First-principles data

Task: estimate the ωB97X-D3(BJ) result for the prereaction complex for gas-phase formation of Ru(NH2)2Cl2(CO)2 from RuCl2(CO)2 and N2H4 by oxidative addition (OA) (S = 0).
Answer: scissile N–N bond distance 1.43 Å, Mayer bond order of the nitrogen–nitrogen bond that breaks during the reaction 1.06, bond distance d_Ru–N of the shorter bond created by the reaction 2.14 Å, bond order from Mayer analysis of the shorter Ru–N bond formed on going from reactants to products 0.43, bond distance d_Ru–N of the longer bond created by the reaction 3.03 Å and MBO of the longer Ru–N bond formed by the reaction 0.03